Simulation summary

We ran DFT-HSE06 on AsIn₂N (P4/mmm) and found that its calculated bandgap energy is 0.00 eV.
When Ni₅Sn intermetallic (Cmmm) is calculated with rev-vdW-DF2, the N(E) within ~0.2 eV of EF is 1.432 states/eV per atom.
When MnIrPtAu intermetallic (Pmmm) (on the lattice of TiIrPtAu) is calculated with PBEsol+DMFT, the largest long-lived d-shell local moment in the paramagnetic state is 3.846 Bohr magnetons and the maximum instantaneous local moment of a d shell is 3.966 Bohr magnetons.
We ran PET-OMAD-S (machine-learned potential) on Al₂SSe₂ (Cc) and found that its mean atomic volume is 23.6 Å^3/atom.
When CdThBr6 (C2/m) is calculated with HSE06+D3(BJ), the calculated direct band gap is 4.209 eV, the Voigt–Reuss–Hill shear modulus is 10.79 GPa, the Hill-averaged Young's modulus is 27.50 GPa and the VRH Poisson's ratio is 0.275.
When LiZnP (lithium zinc phosphide) (P4/nmm) is calculated with PET-OMat-S (machine-learned potential), the Voigt–Reuss–Hill shear modulus is 22.82 GPa, the Hill-averaged Young's modulus is 59.46 GPa, the elastic stiffness coefficient c11 is 117.6 GPa, the elastic stiffness coefficient c12 is 8.49 GPa, the elastic stiffness coefficient c13 is 26.22 GPa and the elastic stiffness coefficient c33 is 95.49 GPa.
When cubic AsB (F-43m) (at 3 GPa) is calculated with DFT-r2SCAN, the unit-cell parameter a is 4.751 Å, the ρ is 5.309 g/cm3, the mean distance to the closest neighbouring atom is 2.057 Å, the shortest B nearest-neighbour distance is 2.057 Å, the longest B bond length in the first coordination shell is 2.057 Å and the ΔV/V is -2.022 %. Experimentally, AsB (F-43m) at ambient pressure has a = 4.777 Å. Experimentally, AsB (zincblende, F-43m) at ambient pressure has a density of 5.22 g/cm³ (300 K).
We ran DFT-HSE06 on HfTiNbIn intermetallic (P4mm) and found that its formation energy from the elements is -0.17 eV atom⁻¹.
We ran MACE-MPA-0 (machine-learned potential) on Cd2Zn5Te7 (R3m) and found that its elastic stiffness coefficient c44 is 14.16 GPa, its VRH Poisson's ratio is 0.322, its polycrystalline longitudinal sound velocity is 3.444 km s⁻¹, its polycrystalline transverse sound velocity is 1.765 km s⁻¹ and its Debye characteristic temperature from elastic data is 185.8 K.
When CoGa₂Se₄ (cobalt gallium selenide) (I-42m) is calculated with HISS, the mean atomic volume is 23.9 Å^3/atom.
We ran rev-vdW-DF2 on Ga2Al2N3P (P3m1) and found that its N(E) within ~0.2 eV of EF is 0.051 states/eV per atom.
We ran DFT-PBEsol on Mg₃Cu₄Al intermetallic (P4/mmm) and found that its N(E) within ~0.2 eV of EF is 0.271 states/eV per atom.
We ran SevenNet-l3i5 (machine-learned potential) on Hf₂ZrTaTi₈ intermetallic (C2/m) and found that its mean atomic volume is 18.8 Å^3/atom.
We ran DFT-r2SCAN on ordered Mg₀.₁₂₅Cd₀.₈₇₅S₀.₁₂₅Se₀.₈₇₅ (P3m1) (-1% biaxial strain in the (0001) plane) and found that its lowest q = 0 optical phonon frequency ν_opt (minus sign if imaginary) is 17.25 cm^-1.
When ordered HfS₀.₄Se₁.₂Te₀.₄ (P3m1) is calculated with vdW-DF3-opt1, the N(E) within ~0.4 eV of EF is 0.216 states/eV per atom.
When VSe₂ (vanadium selenide) (R-3m) is calculated with rVV10, the lowest q = 0 optical phonon frequency ν_opt (minus sign if imaginary) is 133.0 cm^-1.